| compound | space group | method | resistivity times mean free path along worst axis [×10⁻¹⁶ Ω m²] |
|---|---|---|---|
| La3Ag2Al9 | Immm | DFT (r2SCAN) | 31.0 |